Ir(111) (clean surface), surface Ir atom (bonded to 9 Ir, and to N of the adsorbate; level with the adsorbate-free surface's top heavy atom) beside intact adsorbed pyrrole, adsorption density 0.98 nm⁻² / r²SCAN on r²SCAN+rVV10 geometries / atoms-in-molecules (AIM) charge on Ir in the ground state 0.11 e / final-state Bader charge of Ir, including the core-hole charge -0.05 e